Compound & Symmetry & Case & Theory & Remark & Result \\
\hline
CsVP2S7 & C2 & Ge substituting for P, 1 in 6 & DFT (PBEsol) & doubtful & theoretical widest gap near the Fermi level 0.473 eV \\
Ti-Ir-Rh-In compound Ti$_{3}$IrRhIn$_{3}$ & P3 & platinum atom occupying a rhodium lattice site, 1 in 6 & HSE06 hybrid DFT & doubtful: it includes the strain energy of another functional's geometry & substitution energy -0.09 eV \\
Ta-Pt compound TaPt$_{5}$ & Cmmm & (100)-oriented surface, 9.8 Å film & HSE06 hybrid DFT & doubtful: it includes the strain energy of another functional's geometry & surface energy 2.39 J/m² \\
zirconium vanadium fluoride ZrVF$_{6}$ & I4/mmm & neutral vanadium monovacancy, 32-atom cell & r2SCAN meta-GGA & - & net spin moment of the cell 2.956 μB; largest spin moment on one atom 2.276 μB \\
Au-Cu compound Au$_{7}$Cu$_{2}$ & P-62m & (10-10)-oriented surface, 6.7 Å film & DFT (PBEsol) & - & density of states within about 0.2 eV of the Fermi level 0.297 states/eV per atom \\
AlBNP & P3m1 & - & MACE-MPA-0 (machine-learned potential) & - & volume 11.7 Å³ per atom \\
Co-Ga-Al compound Co$_{3}$Ga$_{2}$Al$_{2}$ & R-3m & - & DFT (PBEsol) & - & bulk modulus 161 GPa \\
ZnCdSiF$_{8}$ & Cm & - & DFT (PBEsol) & - & volume 11.5 Å³ per atom \\
titanium molybdenum germanide TiMoGe$_{4}$ & F222 & (110)-oriented surface, 8.5 Å film & HSEsol & doubtful: it includes the strain energy of another functional's geometry & surface energy 1.84 J/m² \\
Sc-Pd-Al compound Sc$_{2}$Pd$_{3}$Al & P-3m1 & cadmium atom occupying an aluminum lattice site, 1 in 8 & HSE12s & - & density of states within about 0.4 eV of the Fermi level 0.439 states/eV per atom \\
Ga$_{4}$Al$_{2}$N$_{3}$P$_{3}$ & R3 & neutral gallium monovacancy (next to 3 N and 1 P), 24-atom cell & r2SCAN meta-GGA & - & theoretical widest gap near the Fermi level 0.299 eV; theoretical gap between filled and empty levels 0.000 eV \\
Ta4CS5 & C2/m & - & r2SCAN meta-GGA & - & lattice constant a 15.28 Å; lattice constant b 3.371 Å; lattice constant c 6.905 Å; density 8.606 g/cm³; mean distance to the nearest neighbour 2.322 Å; β of the conventional cell 103.4 ° \\
Sb$_{3}$As$_{5}$Se$_{12}$ & Pm & - & r²SCAN+D3(BJ) & - & mean electron mass 0.34 electron masses \\
zinc molybdenum oxide ZnMoO$_{4}$ & P2/c & bromine atom occupying an oxygen lattice site (2-fold site), 1 in 16 & HSE06 hybrid DFT & - & lattice constant a 4.859 Å; lattice constant b 7.976 Å; lattice constant c 4.809 Å; mean distance from the doped site to its nearest neighbour 2.408 Å; change in volume per atom 40.46 % \\
wurtzite-stannite MgCu$_{2}$SiS$_{4}$ & - & antimony atom occupying a magnesium lattice site, 1 in 4 & DFT-LDA & doubtful: it includes the strain energy of another functional's geometry & substitution energy 3.97 eV \\
Ag3Cu3Al & R3m & - & r2SCAN meta-GGA & - & density of states within about 0.4 eV of the Fermi level 0.267 states/eV per atom \\